Calculated properties

According to r2SCAN's harmonic phonons, Bi2Si3O9 (space group #176) has a band-gap ZPR (fixed lattice, r2SCAN phonons) of -483 meV and an electron–phonon band gap shift at 300 K from r2SCAN phonons, excluding thermal expansion of -633 meV.

At the r2SCAN's harmonic phonons level, SrLi2Se2 (space group #164) shows a band-gap ZPR (fixed lattice, r2SCAN phonons) of -170 meV and an electron–phonon band gap shift at 300 K from r2SCAN phonons, excluding thermal expansion of -267 meV.

At the r2SCAN's harmonic phonons level, MgZrO3 (space group R3c) shows a band-gap ZPR (fixed lattice, r2SCAN phonons) of -752 meV and an electron–phonon band gap shift at 300 K from r2SCAN phonons, excluding thermal expansion of -872 meV.

According to r2SCAN's harmonic phonons, scheelite calcium tungstate has a band-gap ZPR (fixed lattice, r2SCAN phonons) of -689 meV and an electron–phonon band gap shift at 300 K from r2SCAN phonons, excluding thermal expansion of -850 meV.

According to r2SCAN's harmonic phonons, potassium metaborate (space group #167) has a band-gap ZPR (fixed lattice, r2SCAN phonons) of -615 meV and an electron–phonon band gap shift at 300 K from r2SCAN phonons, excluding thermal expansion of -806 meV.

According to r2SCAN's harmonic phonons, zirconium silicate (space group #141) has a band-gap ZPR (fixed lattice, r2SCAN phonons) of -629 meV and an electron–phonon band gap shift at 300 K from r2SCAN phonons, excluding thermal expansion of -703 meV.

According to r2SCAN's harmonic phonons, BiScO4 (space group P2/c) has a band-gap ZPR (fixed lattice, r2SCAN phonons) of -401 meV and an electron–phonon band gap shift at 300 K from r2SCAN phonons, excluding thermal expansion of -521 meV.

At the r2SCAN's harmonic phonons level, GaYBa2Te5 (space group #36) shows a band-gap ZPR (fixed lattice, r2SCAN phonons) of -64 meV and an electron–phonon band gap shift at 300 K from r2SCAN phonons, excluding thermal expansion of -168 meV.

At the r2SCAN's harmonic phonons level, rock-salt SrO (space group Fm-3m) shows a band-gap ZPR (fixed lattice, r2SCAN phonons) of -355 meV and an electron–phonon band gap shift at 300 K from r2SCAN phonons, excluding thermal expansion of -402 meV.

According to r2SCAN's harmonic phonons, 2H-molybdenum disulphide has a band-gap ZPR (fixed lattice, r2SCAN phonons) of -42 meV and an electron–phonon band gap shift at 300 K from r2SCAN phonons, excluding thermal expansion of -78 meV.